At the DFT (LDA) level, SeSnZn (space group P3m1) shows a density of states within about 0.2 eV of the Fermi energy of 0.335 states/eV per atom and a Fermi-surface average of v_F of 8.712 10⁵ m/s. At the vdW-DF3-opt2 level, Ru3Ag2Cu2 (space group I4mm) shows a density of states within about 0.2 eV of the Fermi energy of 0.989 states/eV per atom.